## hydroxylated α-Al2O3(0001) (15.3 bridging OH/nm²), O atom (in a molecule with no bond to the surface; bonded to H and C; accepting 2 H bonds from O, donating an H bond to O) of intact adsorbed EtOH, adsorbed at a surface density of 0.73 × 10¹⁴ per cm²
r2SCAN ΔSCF on r2SCAN+rVV10 geometries results
core-level O 1s binding energy (from the vacuum level of the adsorbate-free surface, calibrated to one measured line): 536.76 eV
core-level O 1s binding-energy shift (relative to the substrate's own line): 2.52 eV
initial-state part of the O 1s shift (relative to the substrate's own line): 1.62 eV
final-state (screening) part of the O 1s shift (relative to the substrate's own line): 0.90 eV

## α-cristobalite SiO2(101) with 4.9 single silanols per nm², O atom (in Cl2H2MoO2; bonded to H and Mo; one of 2 alike) of the adsorbed product of the step O-MoCl3(OH)* + H2O → O-MoCl2(OH)2* + HCl (earlier: MoCl5 binds at O-H and loses Cl as HCl, then H2O replaces the grafted group's Cl with OH, releasing HCl), coverage 0.61 per nm²
PBEsol ΔSCF on r2SCAN+rVV10 geometries results
remark: its lab check passed, but had no case like this; the product may have lower forms
core-level O 1s binding energy (from the vacuum level of the adsorbate-free surface, calibrated to one measured line): 537.71 eV
core-level O 1s binding-energy shift (relative to the substrate's own line): -0.23 eV

## a-HfO2 with OH coverage of 6.7 nm⁻², surface O atom (bonded to O and 3 Hf; 4.6 Å below the adsorbate-free surface's top heavy atom; one of 2 alike) beside reacted ClF3 (split into ClF (with no bond to the surface) and 2 × F (on Hf)), adsorbed at a surface density of 0.84 × 10¹⁴ per cm²
r2SCAN ΔSCF on r2SCAN+rVV10 geometries results
remark: its lab check passed, but had no case like this; one small patch, and a learned potential made the glass; other products may be lower; less sure, as electrons probably drifted into a level that the hole pulls down
core-level O 1s binding energy (from the vacuum level of the adsorbate-free surface, calibrated to one measured line): 536.69 eV
core-level O 1s binding-energy shift (relative to the substrate's own line): 2.34 eV
final-state (screening) part of the O 1s shift (relative to the substrate's own line): 0.05 eV

## a-InGaZnO4 with OH coverage of 6.9 nm⁻², surface O atom (bonded to 2 Ga and In, and to Zn of the adsorbate; 2.4 Å below the adsorbate-free surface's top heavy atom) beside intact adsorbed ZnCl2, adsorbed at a surface density of 0.86 × 10¹⁴ per cm²
r2SCAN ΔSCF on r2SCAN+rVV10 geometries results
remark: its lab check passed, but had no case like this; one small patch, and a learned potential made the glass; the surface is metastable, as it has a lower form; a bond of the surface opens
core-level O 1s binding energy (from the vacuum level of the adsorbate-free surface, calibrated to one measured line): 535.99 eV
core-level O 1s binding-energy shift (relative to the substrate's own line): 1.45 eV
initial-state part of the O 1s shift (relative to the substrate's own line): 1.34 eV
final-state (screening) part of the O 1s shift (relative to the substrate's own line): 0.11 eV